[r2SCAN] GaMo4Te4Se4 [F-43m], (311) surface, ending in Mo over 2 Se and Mo and, on the other side, ending in TeSe over Ga: mean surface energy = 0.50 J/m², mean tensile surface stress averaged over directions = 0.6 N/m
[r2SCAN] ThCoSn [P-62m], (0001) surface, ending in Th3Co over Co2Sn3 and, on the other side, ending in Co2Sn3 over Th3Co: mean surface energy = 1.67 J/m², mean tensile surface stress averaged over directions = 2.4 N/m
[r2SCAN] Y-Mg-Zn compound Y2MgZn4 [C2/m], (001) facet, terminated by Mg over Y and, on the other side, terminated by Y over Zn: mean surface energy = 1.06 J/m², mean tensile surface stress averaged over directions = 0.9 N/m
[r2SCAN] Sr7CaPt2O12 [R32], (02-21) surface, ending in O over Sr2O (out of Sr2O2) and O and, on the other side, ending in O (out of Sr2O2) over O and Sr: mean surface energy = 1.39 J/m², filled surface states above valence top = 0.58 eV, empty surface states below conduction bottom = 1.44 eV, mean tensile surface stress averaged over directions = 0.6 N/m
[r2SCAN] ordered TiGe0.5Si1.5 (001) [C2221], terminated by TiSi2 over TiGeSi and, on the other side, terminated by TiGeSi over TiSi2: mean surface energy = 1.93 J/m², mean tensile surface stress averaged over directions = 2.8 N/m
[r2SCAN] Ag2Al2TeS3 (20-1) [C2], terminated by S over Al and, on the other side, terminated by Ag over S: mean surface energy = 0.44 J/m², mean tensile surface stress averaged over directions = -0.3 N/m
[r2SCAN] calcium iridium germanide CaIr2Ge2 [I4/mmm], (001) facet, terminated by Ca over Ge and, on the other side, terminated by Ge over 2 Ir: mean surface energy = 1.04 J/m², mean tensile surface stress averaged over directions = 0.4 N/m
[r2SCAN+rVV10] silver cadmium tin telluride Ag2CdSnTe4 [I-42m], (110) facet, terminated by CdSnTe2 over Ag2Te2 and, on the other side, terminated by Ag2Te2 over CdSnTe2: mean surface energy = 0.47 J/m², mean tensile surface stress averaged over directions = 0.6 N/m
[r2SCAN] C15 CaPd2 [Fd-3m], (110) surface, ending in Pd over CaPd and, on the other side, ending in CaPd over Pd: mean surface energy = 1.34 J/m², mean tensile surface stress averaged over directions = 0.7 N/m
[r2SCAN] Pd-Ga compound Pd5Ga3 [Pbam], (010) facet, terminated by Pd over Ga and, on the other side, terminated by PdGa over Pd: mean surface energy = 1.44 J/m², mean tensile surface stress averaged over directions = 2.1 N/m
[r2SCAN] half-Heusler ErPtBi (111), terminated by Bi over Pt and, on the other side, terminated by Er over Pt: mean surface energy = 1.35 J/m², mean tensile surface stress averaged over directions = 1.2 N/m
[r2SCAN] Sc5Rh [C2/m], (001) surface, ending in Sc over Sc and Rh and, on the other side, ending in Sc over Sc and Sc: mean surface energy = 1.28 J/m², mean tensile surface stress averaged over directions = 0.8 N/m
[r2SCAN] magnesium mercury zinc sulfide MgHgZn2S4 [I-42m], (110) facet, terminated by MgHgS2 over Zn2S2 and, on the other side, terminated by Zn2S2 over MgHgS2: mean surface energy = 0.49 J/m², filled surface states above valence top = 0.15 eV, mean tensile surface stress averaged over directions = 0.2 N/m
[r2SCAN] barium gold germanide BaAu3Ge [P4/nmm], (001) facet, terminated by Au over 2 Ba and, on the other side, terminated by Ge over 4 Au: mean surface energy = 0.72 J/m², mean tensile surface stress averaged over directions = 0.1 N/m
[r2SCAN] rubidium copper uranium sulfide RbCuUS3 [Cmcm], (001) facet, terminated by RbCuS over S and, on the other side, terminated by S over U: mean surface energy = 0.52 J/m², mean tensile surface stress averaged over directions = 0.5 N/m
[r2SCAN] La-Pd-In compound LaPdIn2 [Cmcm], (001) facet, terminated by a half-occupied layer of In over In and, on the other side, terminated by a half-occupied layer of In over LaPd: mean surface energy = 1.06 J/m², mean tensile surface stress averaged over directions = 1.5 N/m
[r2SCAN] μ-Mo6Fe7 (0001), terminated by Mo over Fe and, on the other side, terminated by 3 Fe over Mo: mean surface energy = 2.87 J/m², mean tensile surface stress averaged over directions = 1.4 N/m
[r2SCAN] quaternary Heusler CrFeCoGa (100) [F-43m], terminated by a half-occupied layer of FeCo over CrGa: mean surface energy = 2.45 J/m², mean tensile surface stress averaged over directions = 1.4 N/m
[r2SCAN] Mg3Ti2Al18 [Fd-3m], (111) surface, ending in Mg over 3 Al and, on the other side, ending in 3 Al over 3 Al and 6 Al: mean surface energy = 1.16 J/m², mean tensile surface stress averaged over directions = 1.8 N/m
[r2SCAN] Zr6CN3 [R3], (01-12) surface, ending in 2 Zr over 2 N and, on the other side, ending in 2 Zr over CN: mean surface energy = 1.96 J/m², mean tensile surface stress averaged over directions = 1.9 N/m
[r2SCAN+rVV10] BaSrMgAsP (021) [Cmc21], terminated by a half-occupied layer of BaSrAs over As and, on the other side, terminated by a half-occupied layer of BaSrAs over SrP: mean surface energy = 0.94 J/m², mean tensile surface stress averaged over directions = 0.1 N/m
[r2SCAN] Ta2AlC MAX phase (0001), terminated by Al over Ta and, on the other side, terminated by Ta over C: mean surface energy = 2.56 J/m², mean tensile surface stress averaged over directions = 1.4 N/m
[r2SCAN] barium aluminum silicide Ba5Al5Si [P-6m2], (10-10) facet, terminated by 2 Ba over 2 Al and, on the other side, terminated by Al over Ba2Si: mean surface energy = 0.62 J/m², mean tensile surface stress averaged over directions = 0.4 N/m
[r2SCAN] yttrium nickel phosphide Y6Ni20P13 [P-6], (11-20) facet, terminated by YP over Ni and Ni and, on the other side, terminated by Ni3P over Ni: mean surface energy = 1.74 J/m², mean tensile surface stress averaged over directions = 0.7 N/m
[r2SCAN] yttrium platinum silicide Y3Pt2Si2 [Cmcm], (001) facet, terminated by YPt over Y and, on the other side, terminated by Y over Si: mean surface energy = 1.39 J/m², mean tensile surface stress averaged over directions = 1.9 N/m
[r2SCAN] Si7C (210) [P-43m], terminated by a half-occupied layer of Si over 2 Si and, on the other side, terminated by a half-occupied layer of Si over Si and SiC: mean surface energy = 1.38 J/m², mean tensile surface stress averaged over directions = 2.4 N/m
[r2SCAN] calcium platinum phosphide CaPtP [Pmc21], (102) facet, terminated by P over CaP and, on the other side, terminated by Pt over CaPt: mean surface energy = 1.10 J/m², mean tensile surface stress averaged over directions = 1.0 N/m
[r2SCAN+rVV10] rock-salt LaTe [Fm-3m], (111) surface, ending in Te over La and, on the other side, ending in La over Te: mean surface energy = 1.20 J/m², mean tensile surface stress averaged over directions = 0.3 N/m
[r2SCAN+rVV10] barium indium phosphide Ba4InP4 [P42/nmc], (001) facet, terminated by In over 2 Ba and, on the other side, terminated by 2 Ba over 2 P: mean surface energy = 0.66 J/m², mean tensile surface stress averaged over directions = 0.6 N/m
[r2SCAN] lanthanum manganese platinum silicide La2MnPt3Si4 [P-4m2], (001) facet, terminated by La over Pt, 2 Si, Pt, La and Si and, on the other side, terminated by Si over MnPt, Si and La: mean surface energy = 1.64 J/m², mean tensile surface stress averaged over directions = -0.1 N/m
[r2SCAN] Ba5ZrN4F2 [Amm2], (100) surface, ending in Ba2N over ZrN2 and, on the other side, ending in BaF2 over Ba2N (remark: The ionisation energy lies outside the usual range, so it may be wrong): mean surface energy = 0.52 J/m², empty surface states below conduction bottom = 0.64 eV, mean tensile surface stress averaged over directions = 0.6 N/m
[r2SCAN] sodalite-type Cd4Al6O12Te (321), terminated by O over a half-occupied layer of O, Al (out of CdAl2Te) and Cd and, on the other side, terminated by CdAlTe (out of CdAl2Te) over a half-occupied layer of O and Al2O3: mean surface energy = 1.35 J/m², mean tensile surface stress averaged over directions = -0.1 N/m